Simulation summary

Formula & Space group & Case & Functional & Remark & Result \\
\hline
bixbyite Y$_{2}$O$_{3}$ & - & Al$_{\mathrm{Y}}$-H$_{\mathrm{i}}$, charge 0, spin 1/2, on the Y site with 6 O at a mean 2.28 Å, about C1 symmetry, nucleus: O with 4 Y at 2.27 to 2.28 Å and 1 H at 2.59 Å, 2.59 Å from the atom with the most spin & r2SCAN on HSE06 geometries & this charge is never the stable one; in a test radical the isotropic part was over 25% off the all-electron value & isotropic part of the ¹⁷O hyperfine tensor -14.5 MHz; ¹⁷O anisotropic HFCC A$_{aniso}$ (A∥ = A$_{iso}$ + 2A_aniso) -7.05 MHz \\
nickel at the Σ13 (510)[001] symmetric tilt boundary of face-centered cubic Cu & - & solute swapped for a Cu atom 1.5 Å from the plane of the boundary, one per 0.98 nm² of boundary area & r2SCAN & this method missed its lab check & impurity segregation energy with respect to the substitutional position in bulk Cu (negative = attractive) 0.03 eV \\
WF6 adsorbed on α-quartz SiO2(0001) with 9.7 F per nm² & - & coverage 0.70 per nm², intact & rev-vdW-DF2//r2SCAN+rVV10 & not checked against measurements & adsorption energy, defined as E(adsorbate/surface) − E(surface) − E(free adsorbate) -0.18 eV \\
am-HfO$_{2}$ with a surface OH concentration of 6.7 per nm² & - & O atom (bonded to H and C, and to Hf of the surface) of intact adsorbed tBuOH, adsorbate coverage of 0.84 per nm² & PBEsol ΔSCF on r2SCAN+rVV10 geometries & its lab check passed, but had no case like this; one small patch, and a learned potential made the glass & O 1s core-level binding energy (CLBE, from the surface's pre-adsorption vacuum level, aligned to one measured peak) 537.92 eV; O 1s core-level shift with respect to the substrate line 3.41 eV \\
Ga diffusion along the Σ11 (113)[1-10] symmetric tilt grain boundary in fcc Rh & - & - & RPBE & the same calculation in r2SCAN missed its lab check & ΔE$_{sub}$ of Ga relative to the most stable Ga state there 0.00 eV; excess energy of the Ga_Rh–V_Rh defect complex over the most favorable Ga state there 1.29 eV; energy difference between the Ga interstitial or interstitialcy and the most stable state of Ga there 2.52 eV \\
bare α-Al$_{2}$O$_{3}$(1$\bar{1}$02) slab & - & ordered monolayer of the phosphonic acid C8H19O3P (R-PO(OH)2 → RPO3H* + H*, R = octyl, H* on a surface anion) & optB88-vdW on rev-vdW-DF2 geometries & not checked against measurements; a small difference, which magnifies errors; at one density or more, protons moved, so the layer isn't quite the equation's product & ΔE$_{rxn}$ per additional molecule for a coverage change from 2.74 to 4.11 nm⁻² (exothermic if negative) -5.1 eV \\
bare (0001) surface of hexagonal La$_{2}$O$_{3}$ & - & band of the Hf-Cl stretch of Cl bonded to Hf (mixed with the La-O stretch of O bonded to Hf and two La; one mode per cell) at the reacting site after the step HfCl4 → HfCl3* + Cl*, slab model with a cell area of 1.2 nm² & PBEsol & not checked against measurements; other bonds also changed, which the equation doesn't show; the product may have lower forms & IR band intensity per simulation cell (electric field along the surface normal) 52 km/mol \\
tetragonal Al$_{3}$Ta & I4/mmm, no. 139 & D0₂₂, compression along [110] with every stress except the axial one relaxed & r2SCAN & past the first instability in r2SCAN & transverse strain ε$_{⊥}$ orthogonal to [001] and the load under an applied compressive strain of 26% 2.6 %; transverse strain ε$_{⊥}$ orthogonal to [001] and the load under an applied compressive strain of 28% 2.8 %; transverse strain ε$_{⊥}$ orthogonal to [001] and the load under an applied compressive strain of 30% 3.4 % \\
InGaZnO$_{4}$ (amorphous, low density, 5.24 g/cm³) & - & Ga atom (bonded to 4 O; 3.99 Å from the defect) at an O vacancy with one H 2.8 Å away (charge -1; as H on metal; the missing O was bonded to 2 Ga and 2 Zn; the metals nearest to the vacant site are Ga at 1.5 Å, Ga at 1.6 Å, Zn at 2.5 Å, Zn at 2.8 Å and Ga at 3.6 Å) & HSE06 on r2SCAN geometries & such values missed their lab check; a learned potential made the glass; metals trap two of the electrons, and in HSE06 such forms are almost never as stable as charge +1 & C_Q(⁷¹Ga) 20.8 MHz \\
dissociation of adsorbed N$_{2}$H$_{4}$ into 2 adsorbed NH$_{2}$ on Ir(111) with 7.8 preadsorbed CO per nm² & - & periodic surface cell of 1.03 square nanometres & harmonic transition-state theory on optB88-vdW//rev-vdW-DF2 & the same calculation in rev-vdW-DF2 missed its lab check on clean surfaces' barriers; the layer rearranges into a higher form than its reference, and a lower one may exist; any barrier to entering the layer is left out; the saddle is mainly another motion than the bond's breaking & log10 of the reactive sticking coefficient at 300 °C, neglecting site blocking by the layer 0.0 \\
reaction TiCpCl3* + H* → TiCpCl2* + HCl* on Al-terminated Al3Ti(110) precovered with 17.1 H per nm² & - & periodic surface cell of 1.4 square nanometres & r2SCAN+rVV10//rev-vdW-DF2 & the same calculation in rev-vdW-DF2 missed its lab check on clean surfaces' barriers; the layer rearranges into a higher form than its reference, and a lower one may exist; the search may have missed a lower arrangement of the layer & E$_{a}$ relative to separately adsorbed reactants 2.71 eV \\
4H-SiC & - & Ti$_{\mathrm{Si}}$-N$_{\mathrm{i}}$, 4H polytype, -1 charge state, Si site with 4 C neighbors at 1.88–1.89 Å and C site with 4 Si neighbors at 1.88–1.90 Å & r2SCAN & - & q$_{Bader}$(Si) averaged over 2 atoms 2.9 Å from the defect center 2.73 e; q$_{Bader}$(C) averaged over 2 atoms 3.6 Å from the defect center -2.75 e; q$_{Bader}$(Si) averaged over 2 atoms 3.7 Å from the defect center 2.74 e \\
YAG (Al$_{5}$Y$_{3}$O$_{12}$) & - & Cd$_{\mathrm{Y}}$ center & DD-RSH-CAM & this charge state isn't settled & shortest Cd–O bond length, q = +3 2.27 Å; off-center displacement of Cd (charge state +3) 0.31 Å; shortest Cd–O bond length, q = +2 2.22 Å; off-center displacement of Cd (charge state +2) 0.32 Å \\
F-covered monoclinic HfO$_{2}$($\bar{1}$11), 18.3 F atoms/nm² & - & reaction Hf(CF3COO)* + F* + CF3COOH(g) → Hf(CF3COO)2* + HF(g) at a top Hf atom (originally bonded to 6 F; already out on the surface, 6.3 Å from its lattice site), on a reconstructed surface, cell area 1.31 nm² & RPBE//r2SCAN+rVV10 & not checked against measurements; the surface has many rebuilt forms, and lower ones may exist; the surface is metastable, as it has a lower form & ΔE$_{rxn}$ for the ligand-uptake step 0.36 eV \\
strontium- and titanium-codoped wurtzite GaN, with 25% and 25% of cation sites occupied, respectively & - & cell and ions relaxed to zero stress, single Ga$_{24}$Sr$_{12}$Ti$_{12}$N$_{48}$ SQS cell & r2SCAN & not checked against measurements & static dielectric constant perpendicular to c at fixed strain 13.22; clamped static relative permittivity along the c axis 15.37 \\
H2O adsorbed on Mo(110) precovered with 2.9 (CH3)3CN per nm² & - & 1.75 nm² cell & RPBE//rev-vdW-DF2 & the same calculation in rev-vdW-DF2 missed its lab check on clean surfaces & energy of adsorption (negative = exothermic) 0.08 eV \\
Si-N bond-breaking step in wet etching of SiCN (modeled by the SiF$_{3}$-N(CH$_{3}$)$_{2}$ cluster) by liquid water & - & associative pathway in pure water, 3 extra explicit H2O & PBE0-D3(BJ)/SMD//B3LYP-D4 & this method missed its lab check & Gibbs free energy of the reactant complex relative to the separated reactants at 25 °C 20.8 kJ/mol; activation free energy from the separated reactants to the first transition state (Si–O bond formation) at 25 °C 45.9 kJ/mol; G(first intermediate, adduct) − G(separated reactants) at 25 °C 24.9 kJ/mol; free energy of intermediate 2 (an adduct) with respect to the isolated reactants at 25 °C 27.5 kJ/mol; Gibbs energy ΔG at 25 °C of the third intermediate (an adduct) referenced to infinitely separated reactants -53.1 kJ/mol; Gibbs energy of the fourth transition state relative to the separated reactants, Si-N breaks and 2 H transfers, 25 °C -13.2 kJ/mol \\
w-AlN & - & Be$_{\mathrm{Al}}$-C$_{\mathrm{N}}$, charge -1, spin 1/2, about C3v symmetry, nucleus: Al with 4 N at 1.89 to 1.93 Å, 2.94 Å from the atom with the most spin & PBEsol on HSE06 geometries & - & ²⁷Al nuclear quadrupole coupling constant (NQCC) 3.92 MHz; Voronoi spin population of the atom 0.006 electrons \\
reaction HCl* → Cl* + H* on Ru/Si-terminated CsCl-type RuSi(110) precovered with 8.2 Cl per nm² & - & periodic surface cell of 0.97 square nanometres & r2SCAN+rVV10//rev-vdW-DF2 & the same calculation in rev-vdW-DF2 missed its lab check on clean surfaces' barriers; the surface itself rearranges; the layer has a lower arrangement that the search missed; the layer rearranges into a higher form than its reference, and a lower one may exist; the search may have missed a lower arrangement of the layer & forward activation barrier from the adsorbed reactant 0.67 eV \\
w-Zn$_{0.67}$Mg$_{0.33}$O with 8.33% Sc and 4.17% compensating vacancies on the cation sublattice & - & zero stress, one Zn$_{26}$Mg$_{16}$Sc$_{4}$O$_{48}$ special quasirandom structure (SQS), single-domain & r2SCAN & not checked against measurements; functionals disagree widely & e33 piezoelectric coefficient 2.11 C/m² \\
β-Ga$_{2}$O$_{3}$ & C2/m, no. 12 & Ag$_{\mathrm{Ga}}$ center, charge 0, spin 1, on the Ga site with 6 O at a mean 2.00 Å, about Cs symmetry, nucleus: Ga with 6 O at 1.93 to 2.06 Å, 3.08 Å from the atom with the most spin, mean of 2 alike & PBEsol on HSE06 geometries & the isotropic part lacks core polarization & isotropic hyperfine parameter a(⁶⁹Ga) -17.3 MHz; ⁶⁹Ga anisotropic hyperfine parameter b (A∥ = a + 2b) 0.45 MHz \\
amorphous In-Ga-Zn oxide (In:Ga:Zn = 5:1:3) & - & In atom (with a share of the trapped electrons; neighbours O at 2.08, 2.25 and 2.37 Å; nearest metal Zn at 2.81 Å; 2.73 Å from the defect) at interstitial H (charge -1; as a hydroxyl; nearest metals In at 2.3 Å, Zn at 2.5 Å, In at 2.5 Å, In at 2.7 Å and Zn at 3.0 Å) & r2SCAN ΔSCF & not checked against measurements; a learned potential made the glass; metals trap two of the electrons, and in HSE06 such forms are almost never as stable as charge +1; includes a lasting rearrangement of the glass; without the cell's charged background, about 0.2 eV higher per unit of positive charge & core-electron binding energy shift ΔCEBE of In 3d from the In mean in the defect-free film -0.06 eV \\
amorphous indium gallium zinc oxide with an atomic ratio of In:Ga:Zn = 1:4:1 & - & O atom (bonded to 1 In and 2 Ga; to 1 In, 2 Ga and 1 Zn without the defect; 3.91 Å from the defect) at an O vacancy (charge 0; the missing O was bonded to 2 Ga and 1 Zn; nearest metals Ga at 1.6 Å, Zn at 1.7 Å, Ga at 2.2 Å, Ga at 2.6 Å and In at 3.3 Å) & LAK on r2SCAN geometries & such values missed their lab check; a learned potential made the glass & ¹⁷O NMR quadrupolar coupling parameter C_Q 4.59 MHz \\
Ru(Me-amd)2(CO)2 adsorbed on Ru(0001) precovered with 1.3 Me-amd per nm² & - & 1.59 nm² cell, Me-amd: N,N'-dimethylacetamidinate & optB88-vdW//rev-vdW-DF2 & the same calculation in rev-vdW-DF2 missed its lab check on clean surfaces; the search may have missed a lower arrangement of the layer & energy of adsorption (negative = exothermic) -4.39 eV; change in adsorption energy relative to the clean surface (positive = weaker binding) 0.22 eV \\